* WMoSe2Te2 (Pmn21): GGA-PBE calculated VBM–CBM gap 0.00 eV
* Hf2ZrSe4S2, two-dimensional structure: GGA-PBEsol enthalpy of mixing from the two-dimensional end members Hf2ZrSe6 and Hf2ZrS6 of the same structure type -0.457 meV/atom
* InCu7O4 (P2/m), neutral hydrogen interstitial defect, supercell size: 24 atoms, reference: pure elements: GGA-PBE defect formation enthalpy ΔHf 0.69 eV
* InGa2Al3As4P2 (P1): r²SCAN (remark: doubtful: it includes the strain energy of another functional's geometry) E_mix (ref. InGa2Al3As6 and InGa2Al3P6, both P1) 9.298 meV/atom
* AuAlC2N4(010) surface (C2/m), film 7.9 angstroms in thickness: PET-OMat-S (machine-learned potential) surface energy σ 0.13 J/m2
* TaWN2 (P3m1), (11-20) surface, 4.5 Å film: GGA-PBEsol surface energy σ 1.59 J/m2
* calcium subnitride (Ca2N) (R-3m), (11-20) face, film 8.9 angstroms in thickness: GGA-PBEsol mean distance to the closest neighbouring atom 2.260 angstrom, geometric slab thickness excluding atomic radii 7.043 angstrom, minimum atomic pair distance r_min 2.180 angstrom
* La2YScO6 (Pm): GGA-PBE Debye temperature from elastic constants 327.4 K
* SrCu2Sb2 (Cmme), silver dopant on a copper site (5-fold site), 1-in-12 replacement: GGA-PBE DOS within ~0.4 eV of EF 0.282 states/eV per atom
* Sb2S2BrI, Se substituting for I in a sheet, 25% Se: GGA-PBEsol thickness between the outermost atoms 6.873 angstrom, avg. dopant–NN distance (2 neighbors) 2.709 angstrom, change in the in-plane area per atom -0.473 %
* GaAlPSb (R3m), (11-20) surface, 6.1 Å film: PET-MAD-S 1.6 (machine-learned potential) surface energy σ 0.70 J/m2
* MgAl2S2Se2 (I41md), neutral selenium interstitial, supercell size: 28 atoms, reference: pure elements: RPBE (remark: doubtful: it includes the strain energy of another functional's geometry) defect formation enthalpy ΔHf 2.73 eV
* sodium bismuth disulfide (NaBiS2) (R-3m): GGA-PBEsol volume per atom 23.5 Å³/atom
* boron monoarsenide (BAs), neutral antisite arsenic on the boron sublattice in a sheet, boron-rich, 32 atoms/cell: PET-OMat-S (machine-learned potential) defect formation enthalpy ΔHf -0.59 eV
* MnS (I-4m2): GGA-PBE a 3.913 angstrom, unit-cell parameter c 5.380 angstrom
* CsKBr2(11-20) surface (P-3m1), film 7.1 angstroms in thickness: vdW-DF2 ionization potential 5.34 eV
* CoNiSi4 (P4/mmm), germanium dopant on a silicon site, 12.5% Ge doping: GGA-PBEsol DOS within ~0.4 eV of EF 0.208 states/eV per atom
* Ga2Al2Sb3As (P3m1): GGA-PBE (remark: doubtful: the gap is so narrow that the bands may be inverted) hole conductivity effective mass (directional harmonic mean) 0.122 m0
* wurtzite CdS (P63mc), neutral Cd vacancy, 36-atom cell: optB86b-vdW (remark: doubtful: the moment doesn't fit the electron count, so bands are partly filled on this k-mesh) M_tot per cell 0.500 Bohr magnetons, largest atomic spin magnetic moment 0.070 Bohr magnetons
* PdAu(11-20) surface (R-3m), film 8.5 angstroms in thickness: GGA-PBE work function φ 5.05 eV
* Sn2Ge2SeS7, two-dimensional structure: GGA-PBE (remark: doubtful) ionization potential 6.41 eV
* WMoS2Se2 (Pm), two-dimensional structure, 2-layer: r2SCAN+D3(BJ) (remark: doubtful) ionization potential 5.94 eV
* HgSb4 (P21/c): SCAN calculated VBM–CBM gap 0.29 eV
* CoAgCu3(010) surface (Imm2), film 7.2 angstroms in thickness: GGA-PBEsol work function φ 4.55 eV